compound, space group, case, theory, remark, result
Rb2TiI6O18, R-3, at 300 K, DFT-r2SCAN, -, median mean free path of heat carriers 12 nm; median speed of heat-carrying phonons 1.9 km/s; median τ of heat-carrying phonons 5.6 ps
V4FeNiO12, C2, -, r2SCAN+U and HSE06, signs depend on the cell's orientation, e34 -0.11 C/m2; e36 0.19 C/m2
BiSiSe3, R-3, holes, HSE06 with spin–orbit coupling, -, thermopower at 300 K for a doping level of 1e+18 cm⁻³ 397 μV/K; thermopower at 300 K for a doping level of 1e+19 cm⁻³ 210 μV/K; thermopower at 300 K for a doping level of 1e+20 cm⁻³ 78 μV/K; thermopower at 300 K for a doping level of 1e+21 cm⁻³ 27 μV/K
LiH2PO3, Pna21, -, DFT-r2SCAN, -, second-order elastic constant C11 70.5 GPa; second-order elastic constant C12 18.2 GPa; second-order elastic constant C13 18.0 GPa; second-order elastic constant C22 41.0 GPa; second-order elastic constant C23 22.3 GPa; second-order elastic constant C33 50.0 GPa
RbAuI3, C2/m, -, HSE06 with spin–orbit coupling, -, Seebeck coefficient at zero doping and 600 K with 1/τ(E) ∝ DOS(E) -468 μV/K; Seebeck coefficient at zero doping and 900 K with 1/τ(E) ∝ DOS(E) -376 μV/K
eta2-AlCu, -, -, DFT-r2SCAN, -, average second-order on-site IFC of Cu atoms 119 N/m; average second-order on-site IFC of Al atoms 116 N/m
Al2O3, C2/m, at 300 K, DFT-r2SCAN, -, frequency below which phonons contribute 50% of κL 99 cm^-1; frequency below which phonons contribute 90% of κL 395 cm^-1
double perovskite Sc2MnNiO6, -, -, r2SCAN+U and HSE06, -, "ωLO,max 760 cm^-1"